Computed values

compound  space group  functional  calculated band gap [eV]
As1 Ca4 Cl1 Se2  I4/mmm  PBEsol  1.3